r2SCAN predicts that the (001) surface of ZnVO3 [P-1] (19.9 Å film) has a largest spin moment on one atom of 0.816 μB.